MS-B86bl gives CsCl-type LaTl (Pm-3m) an electronic DOS in a window of about ±0.4 eV centered on the Fermi energy of 0.832 states/eV per atom. r2SCAN+SOC predicts that a neutral Ag antisite on the Sc site (4-fold site) in Sc6AgTe2 (P-62m) (27-atom cell) has an electronic DOS in a window of about ±0.4 eV centered on the Fermi energy of 0.939 states/eV per atom. r2SCAN predicts that a Cu atom occupying a Ru lattice site in W2RuNi (P4/mmm) (1 in 8) has an electronic DOS in a window of about ±0.4 eV centered on the Fermi energy of 0.579 states/eV per atom. PBEsol gives a B atom occupying a C lattice site in Ti4C2PSe (P-6m2) (1 in 8) an electronic DOS in a window of about ±0.4 eV centered on the Fermi energy of 0.454 states/eV per atom. HSE06 gives a Cd atom occupying a Pd lattice site (next to 8 Pd and 4 Sn) in Pd2AgSn (P4/mmm) (1 in 16) an electronic DOS in a window of about ±0.4 eV centered on the Fermi energy of 0.375 states/eV per atom. WC gives Ru4Pt (P63/mmc) an electronic DOS in a window of about ±0.4 eV centered on the Fermi energy of 0.947 states/eV per atom. r2SCAN+rVV10 gives an In atom occupying a Ge lattice site in VCo6Ge (P4/mmm) (1 in 4) (remark: doubtful) an electronic DOS in a window of about ±0.4 eV centered on the Fermi energy of 0.819 states/eV per atom, a spin polarization ratio near the Fermi energy of -52.79 %, a total spin magnetic moment of the cell of 32.51 μ_B and a maximum site-projected spin moment of 1.749 μ_B. r2SCAN+D3(BJ)-ATM gives a neutral Sc vacancy (12-fold site) in Mg3Sc4Rh (P4/mmm) (32-atom cell) an electronic DOS in a window of about ±0.4 eV centered on the Fermi energy of 0.800 states/eV per atom, a spin polarization ratio near the Fermi energy of 5.64 % and a maximum site-projected spin moment of 0.448 μ_B. r2SCAN gives neutral interstitial Ca in CaCoGa4 (P21/m) (24-atom cell) an electronic DOS in a window of about ±0.4 eV centered on the Fermi energy of 0.394 states/eV per atom. LDA gives a neutral Ni vacancy (site 1 of 3) in Ca2Ni4InSb3 (P-4m2) (30-atom cell) an electronic DOS in a window of about ±0.4 eV centered on the Fermi energy of 0.577 states/eV per atom. rVV10 predicts that a P atom occupying a S lattice site (next to 1 Cr and 2 Sb) in Sb2CrS6 (P-1) (1 in 24) has an electronic DOS in a window of about ±0.4 eV centered on the Fermi energy of 0.329 states/eV per atom, a total spin magnetic moment of the cell of 9.329 μ_B and a maximum site-projected spin moment of 2.513 μ_B. r2SCAN+SOC predicts that a Mg atom occupying an In lattice site (site 1 of 2) in Sc12TiIn3 (P4/mmm) (1 in 6) has an electronic DOS in a window of about ±0.4 eV centered on the Fermi energy of 1.335 states/eV per atom. r2SCAN+D3(BJ) gives La8GeTe4S3 (R-3m) an electronic DOS in a window of about ±0.4 eV centered on the Fermi energy of 0.447 states/eV per atom. r2SCAN+D3(BJ)-ATM predicts that a C atom occupying a N lattice site (site 1 of 3) in Zr6N5 (C2/m) (1 in 15) has an electronic DOS in a window of about ±0.4 eV centered on the Fermi energy of 0.336 states/eV per atom. r2SCAN gives a neutral Ni antisite on the Ru site in RuPt2NiAl4 (I4/mmm) (32-atom cell) an electronic DOS in a window of about ±0.4 eV centered on the Fermi energy of 0.365 states/eV per atom. HSE06 gives a neutral Mg vacancy in MgHfCuZn (F-43m) (32-atom cell) an electronic DOS in a window of about ±0.4 eV centered on the Fermi energy of 0.315 states/eV per atom. r2SCAN gives a Mn atom occupying a Fe lattice site in Fe2Co3Pt4 (C2/m) (12.5% Mn) an electronic DOS in a window of about ±0.4 eV centered on the Fermi energy of 0.562 states/eV per atom, a spin polarization ratio near the Fermi energy of -50.27 %, a total spin magnetic moment of the cell of 55.6 μ_B and a maximum site-projected spin moment of 3.898 μ_B. r2SCAN+rVV10+SOC gives a neutral Mo antisite on the Ta site (next to 1 Mo, 3 Ta and 4 W) in Ta3W4Mo2 (P-3m1) (36-atom cell) an electronic DOS in a window of about ±0.4 eV centered on the Fermi energy of 0.443 states/eV per atom. TM predicts that Si5Ge3SnC (Cm) has an electronic DOS in a window of about ±0.4 eV centered on the Fermi energy of 0.076 states/eV per atom. HSE06 gives a neutral Zr-on-Hf antisite in HfZr3N2 (P-3m1) (36-atom cell) an electronic DOS in a window of about ±0.4 eV centered on the Fermi energy of 0.555 states/eV per atom. MS0 predicts that Ti6Al2P (P-62m) has an electronic DOS in a window of about ±0.4 eV centered on the Fermi energy of 0.820 states/eV per atom. HSE06 predicts that a Sr atom occupying a Ba lattice site in BaLaTi2O6 (P4/mmm) (1 in 4) has an electronic DOS in a window of about ±0.4 eV centered on the Fermi energy of 0.220 states/eV per atom. HSE06 gives a neutral Sn antisite on the La site in LaSnSe (P4/nmm) (24-atom cell) an electronic DOS in a window of about ±0.4 eV centered on the Fermi energy of 0.341 states/eV per atom. LDA gives a Pb atom occupying an Al lattice site in PtPd2Al (Fmmm) (1 in 8) an electronic DOS in a window of about ±0.4 eV centered on the Fermi energy of 0.583 states/eV per atom.